Computed values

Calculations on AgScS2 (space group P3m1) with DFT (PBEsol) (remark: without LO-TO splitting) yield a highest zone-center phonon of 355 cm-1.